DFT results

## Pd2AgGa2 (P4/mbm)
r2SCAN meta-GGA results
partial DOS of Pd 4d states at EF per eV and Pd atom: 0.23
partial DOS of Ag 4d states at EF per eV and Ag atom: 0.038
partial DOS of Ga 4s states at EF per eV and Ga atom: 0.052
partial DOS of Ga 4p states at EF per eV and Ga atom: 0.36

## Ti2Mn2IrPtAl2 (P-4m2)
r2SCAN meta-GGA results
partial DOS of Ti 3d states at EF per eV and Ti atom: 0.41
partial DOS of Mn 3d states at EF per eV and Mn atom: 0.72
partial DOS of Ir 5d states at EF per eV and Ir atom: 0.16
partial DOS of Pt 5d states at EF per eV and Pt atom: 0.11
partial DOS of Al 3p states at EF per eV and Al atom: 0.090

## Mg5Pd2 (P63/mmc)
r2SCAN meta-GGA results
partial DOS of Pd 4d states at EF per eV and Pd atom: 0.11

## NiPt3Te8 (C2/m)
r2SCAN+rVV10 results
partial DOS of Ni 3d states at EF per eV and Ni atom: 0.55
partial DOS of Pt 5d states at EF per eV and Pt atom: 0.19
partial DOS of Te 5s states at EF per eV and Te atom: 0.023
partial DOS of Te 5p states at EF per eV and Te atom: 0.35

## La2Pd3Sn5 (Ibam)
r2SCAN meta-GGA results
partial DOS of La 5d states at EF per eV and La atom: 0.40
partial DOS of La 4f states at EF per eV and La atom: 0.12
partial DOS of Pd 4d states at EF per eV and Pd atom: 0.19
partial DOS of Sn 5s states at EF per eV and Sn atom: 0.058
partial DOS of Sn 5p states at EF per eV and Sn atom: 0.25

## Y12Co6Ge (Im-3)
r2SCAN meta-GGA results
partial DOS of Y 4d states at EF per eV and Y atom: 0.47
partial DOS of Co 3d states at EF per eV and Co atom: 0.41
partial DOS of Ge 4s states at EF per eV and Ge atom: 0.004
partial DOS of Ge 4p states at EF per eV and Ge atom: 0.097

## CaPd2Ge (Cmcm)
r2SCAN meta-GGA results
partial DOS of Ca 3d states at EF per eV and Ca atom: 0.32
partial DOS of Pd 4d states at EF per eV and Pd atom: 0.19
partial DOS of Ge 4s states at EF per eV and Ge atom: 0.061
partial DOS of Ge 4p states at EF per eV and Ge atom: 0.45

## Y2CuGa2Ge (P-6m2)
r2SCAN meta-GGA results
partial DOS of Y 4d states at EF per eV and Y atom: 0.87
partial DOS of Cu 3d states at EF per eV and Cu atom: 0.13
partial DOS of Ga 4s states at EF per eV and Ga atom: 0.024
partial DOS of Ga 4p states at EF per eV and Ga atom: 0.23
partial DOS of Ge 4s states at EF per eV and Ge atom: 0.005
partial DOS of Ge 4p states at EF per eV and Ge atom: 0.34

## Ba2PtAs3 (Fmmm)
r2SCAN+rVV10 results
partial DOS of Ba 5d states at EF per eV and Ba atom: 0.26
partial DOS of Pt 5d states at EF per eV and Pt atom: 0.37
partial DOS of As 4s states at EF per eV and As atom: 0.026
partial DOS of As 4p states at EF per eV and As atom: 0.49

## Cu3SnBr2F6 (C2/m)
r2SCAN+U results
partial DOS of Cu 3d states at EF per eV and Cu atom: 0.51
partial DOS of Sn 5s states at EF per eV and Sn atom: 0.036
partial DOS of Sn 5p states at EF per eV and Sn atom: 0.004
partial DOS of Br 4p states at EF per eV and Br atom: 0.18
partial DOS of F 2p states at EF per eV and F atom: 0.027

## Mg2Zn5Ga4 (Immm)
r2SCAN meta-GGA results
partial DOS of Zn 3d states at EF per eV and Zn atom: 0.010
partial DOS of Ga 4s states at EF per eV and Ga atom: 0.10
partial DOS of Ga 4p states at EF per eV and Ga atom: 0.29

## Sr3Zn3Al (C2/m)
r2SCAN meta-GGA results
partial DOS of Sr 4d states at EF per eV and Sr atom: 0.79
partial DOS of Zn 3d states at EF per eV and Zn atom: 0.008
partial DOS of Al 3p states at EF per eV and Al atom: 0.68

## LaScZn10 (Pmmm)
r2SCAN meta-GGA results
partial DOS of La 5d states at EF per eV and La atom: 0.84
partial DOS of La 4f states at EF per eV and La atom: 0.082
partial DOS of Sc 3d states at EF per eV and Sc atom: 1.03
partial DOS of Zn 3d states at EF per eV and Zn atom: 0.007

## CuAuAl (I4mm)
r2SCAN meta-GGA results
partial DOS of Cu 3d states at EF per eV and Cu atom: 0.065
partial DOS of Au 5d states at EF per eV and Au atom: 0.055
partial DOS of Al 3p states at EF per eV and Al atom: 0.26

## Hf2FeRh (Fm-3m)
r2SCAN meta-GGA results
partial DOS of Hf 5d states at EF per eV and Hf atom: 0.43
partial DOS of Fe 3d states at EF per eV and Fe atom: 0.33
partial DOS of Rh 4d states at EF per eV and Rh atom: 0.29

## Ba2Pt4AgGe3 (P-4m2)
r2SCAN meta-GGA results
partial DOS of Ba 5d states at EF per eV and Ba atom: 0.48
partial DOS of Pt 5d states at EF per eV and Pt atom: 0.34
partial DOS of Ag 4d states at EF per eV and Ag atom: 0.074
partial DOS of Ge 4s states at EF per eV and Ge atom: 0.055
partial DOS of Ge 4p states at EF per eV and Ge atom: 0.61

## MgZr2Ta (Pmmm)
r2SCAN meta-GGA results
partial DOS of Zr 4d states at EF per eV and Zr atom: 1.17
partial DOS of Ta 5d states at EF per eV and Ta atom: 1.30

## SrPd3Al2 (P6/mmm)
r2SCAN meta-GGA results
partial DOS of Sr 4d states at EF per eV and Sr atom: 0.17
partial DOS of Pd 4d states at EF per eV and Pd atom: 0.096
partial DOS of Al 3p states at EF per eV and Al atom: 0.28

## In2Sb3 (R-3m)
r2SCAN+rVV10 results
partial DOS of In 5s states at EF per eV and In atom: 0.16
partial DOS of In 5p states at EF per eV and In atom: 0.21
partial DOS of Sb 5s states at EF per eV and Sb atom: 0.042
partial DOS of Sb 5p states at EF per eV and Sb atom: 0.33

## Zr3Rh2Au (P4/mmm)
r2SCAN meta-GGA results
partial DOS of Zr 4d states at EF per eV and Zr atom: 1.11
partial DOS of Rh 4d states at EF per eV and Rh atom: 0.62
partial DOS of Au 5d states at EF per eV and Au atom: 0.15

## simple hexagonal tin
r2SCAN meta-GGA results
partial DOS of Sn 5s states at EF per eV and Sn atom: 0.080
partial DOS of Sn 5p states at EF per eV and Sn atom: 0.38

## Ba2CaIr4Ge4 (Cmcm)
r2SCAN meta-GGA results
partial DOS of Ba 5d states at EF per eV and Ba atom: 0.48
partial DOS of Ca 3d states at EF per eV and Ca atom: 0.23
partial DOS of Ir 5d states at EF per eV and Ir atom: 0.46
partial DOS of Ge 4s states at EF per eV and Ge atom: 0.053
partial DOS of Ge 4p states at EF per eV and Ge atom: 0.30

## MnCoRhSb (F-43m)
r2SCAN meta-GGA results
partial DOS of Mn 3d states at EF per eV and Mn atom: 0.096
partial DOS of Co 3d states at EF per eV and Co atom: 0.10
partial DOS of Rh 4d states at EF per eV and Rh atom: 0.21
partial DOS of Sb 5s states at EF per eV and Sb atom: 0.044
partial DOS of Sb 5p states at EF per eV and Sb atom: 0.20

## Pr12Pt7In (I4/mcm)
r2SCAN meta-GGA results
partial DOS of Pr 5d states at EF per eV and Pr atom: 0.91
partial DOS of Pt 5d states at EF per eV and Pt atom: 0.12
partial DOS of In 5s states at EF per eV and In atom: 0.025
partial DOS of In 5p states at EF per eV and In atom: 0.52